Calculated properties

Formula	Space group	Functional	Result
Au$_{3}$Ca$_{2}$	No. 127	DFT (r2SCAN)	free-carrier plasma frequency 4.57 eV; v$_{F}$,rms 7.63 ×10⁵ m/s; λ × ρ$_{0}$ 19.2 ×10⁻¹⁶ Ω m²; lowest Drude plasma frequency 4.38 eV; ω$_{p}$,max 4.93 eV; ρλ along the most favorable axis 16.9 ×10⁻¹⁶ Ω m²
AuZrB	No. 63	DFT (r2SCAN)	free-carrier plasma frequency 4.13 eV; v$_{F}$,rms 6.11 ×10⁵ m/s; λ × ρ$_{0}$ 18.4 ×10⁻¹⁶ Ω m²; lowest Drude plasma frequency 2.31 eV; ω$_{p}$,max 5.06 eV; ρλ along the most favorable axis 12.1 ×10⁻¹⁶ Ω m²
Al$_{2}$NbTi$_{9}$	No. 123	DFT (r2SCAN)	free-carrier plasma frequency 2.42 eV; v$_{F}$,rms 1.82 ×10⁵ m/s; λ × ρ$_{0}$ 16.9 ×10⁻¹⁶ Ω m²; lowest Drude plasma frequency 2.32 eV; ω$_{p}$,max 2.46 eV; ρλ along the most favorable axis 16.4 ×10⁻¹⁶ Ω m²
WRhPt3	C2/c	DFT (r2SCAN)	free-carrier plasma frequency 3.29 eV; v$_{F}$,rms 2.72 ×10⁵ m/s; λ × ρ$_{0}$ 13.7 ×10⁻¹⁶ Ω m²; lowest Drude plasma frequency 2.64 eV; ω$_{p}$,max 3.64 eV; ρλ along the most favorable axis 11.5 ×10⁻¹⁶ Ω m²
MnCu$_{3}$Se$_{2}$S$_{2}$	No. 5	DFT (r2SCAN)	free-carrier plasma frequency 3.72 eV; v$_{F}$,rms 4.60 ×10⁵ m/s; λ × ρ$_{0}$ 17.6 ×10⁻¹⁶ Ω m²; lowest Drude plasma frequency 3.68 eV; ω$_{p}$,max 3.75 eV; ρλ along the most favorable axis 17.1 ×10⁻¹⁶ Ω m²
Rh$_{3}$Ni$_{4}$	No. 139	DFT (r2SCAN)	free-carrier plasma frequency 6.36 eV; v$_{F}$,rms 4.39 ×10⁵ m/s; λ × ρ$_{0}$ 5.98 ×10⁻¹⁶ Ω m²; lowest Drude plasma frequency 5.01 eV; ω$_{p}$,max 6.94 eV; ρλ along the most favorable axis 4.96 ×10⁻¹⁶ Ω m²
Ga$_{3}$Cu$_{3}$Ti$_{2}$	No. 47	DFT (r2SCAN)	free-carrier plasma frequency 3.77 eV; v$_{F}$,rms 3.58 ×10⁵ m/s; λ × ρ$_{0}$ 13.4 ×10⁻¹⁶ Ω m²; lowest Drude plasma frequency 3.55 eV; ω$_{p}$,max 4.03 eV; ρλ along the most favorable axis 12.3 ×10⁻¹⁶ Ω m²
Hf$_{4}$CN	No. 74	DFT (r2SCAN)	free-carrier plasma frequency 3.04 eV; v$_{F}$,rms 2.94 ×10⁵ m/s; λ × ρ$_{0}$ 17.2 ×10⁻¹⁶ Ω m²; lowest Drude plasma frequency 2.97 eV; ω$_{p}$,max 3.16 eV; ρλ along the most favorable axis 16.1 ×10⁻¹⁶ Ω m²
InRh$_{2}$Sc	No. 225	DFT (r2SCAN)	free-carrier plasma frequency 3.17 eV; v$_{F}$,rms 6.19 ×10⁵ m/s; λ × ρ$_{0}$ 32.4 ×10⁻¹⁶ Ω m²
Sr2Ca5Ni2	Cmce	DFT (r2SCAN)	free-carrier plasma frequency 1.39 eV; v$_{F}$,rms 2.04 ×10⁵ m/s; λ × ρ$_{0}$ 57.3 ×10⁻¹⁶ Ω m²; lowest Drude plasma frequency 1.08 eV; ω$_{p}$,max 1.56 eV; ρλ along the most favorable axis 48.3 ×10⁻¹⁶ Ω m²
Fe8Al4C	Pmm2	DFT (r2SCAN)	free-carrier plasma frequency 2.47 eV; v$_{F}$,rms 2.38 ×10⁵ m/s; λ × ρ$_{0}$ 21.8 ×10⁻¹⁶ Ω m²; lowest Drude plasma frequency 0.98 eV; ω$_{p}$,max 2.96 eV; ρλ along the most favorable axis 15.0 ×10⁻¹⁶ Ω m²
GdBaO$_{3}$	No. 167	DFT (r2SCAN)	free-carrier plasma frequency 3.00 eV; v$_{F}$,rms 4.63 ×10⁵ m/s; λ × ρ$_{0}$ 26.3 ×10⁻¹⁶ Ω m²; spin polarization P of the electric current 100 %
InPt$_{3}$Sc$_{4}$	No. 123	DFT (r2SCAN)	free-carrier plasma frequency 4.87 eV; v$_{F}$,rms 5.70 ×10⁵ m/s; λ × ρ$_{0}$ 12.3 ×10⁻¹⁶ Ω m²; lowest Drude plasma frequency 4.63 eV; ω$_{p}$,max 4.98 eV; ρλ along the most favorable axis 11.9 ×10⁻¹⁶ Ω m²
Al$_{4}$CuSc	No. 63	DFT (r2SCAN)	free-carrier plasma frequency 3.72 eV; v$_{F}$,rms 5.04 ×10⁵ m/s; λ × ρ$_{0}$ 19.7 ×10⁻¹⁶ Ω m²; lowest Drude plasma frequency 3.33 eV; ω$_{p}$,max 4.06 eV; ρλ along the most favorable axis 17.1 ×10⁻¹⁶ Ω m²
Ir$_{4}$CoLa$_{2}$As$_{3}$	No. 115	DFT (r2SCAN)	free-carrier plasma frequency 2.42 eV; v$_{F}$,rms 2.95 ×10⁵ m/s; λ × ρ$_{0}$ 29.0 ×10⁻¹⁶ Ω m²; lowest Drude plasma frequency 1.37 eV; ω$_{p}$,max 2.80 eV; ρλ along the most favorable axis 22.4 ×10⁻¹⁶ Ω m²
Sn$_{7}$Ag$_{4}$Sr$_{3}$	No. 12	DFT (r2SCAN)	free-carrier plasma frequency 3.67 eV; v$_{F}$,rms 6.43 ×10⁵ m/s; λ × ρ$_{0}$ 25.2 ×10⁻¹⁶ Ω m²; lowest Drude plasma frequency 2.71 eV; ω$_{p}$,max 4.25 eV; ρλ along the most favorable axis 19.2 ×10⁻¹⁶ Ω m²